Simulation summary

According to r²SCAN+rVV10, RbBr2F (Cmcm, No. 63) has a volume of 29 Å³ per atom.